Computed values

| crystal | symmetry | system | functional | remark | Li 1s core-level binding energy shift relative to substitutional Li on the Ga site in charge state -2 [eV] |
|---|---|---|---|---|---|
| β-gallium sesquioxide | C2/m, no. 12 | C–Li defect pair (C_O–Li_i), charge +1, on the O site with 3 Ga at 1.84 to 1.94 Å, atom: Li with 3 O at 1.75 to 1.87 Å and 4 Ga at 2.42 to 2.56 Å, part of the defect | HSE06 ΔSCF on r2SCAN geometries | such values missed their lab check, which had only other elements | 2.31 |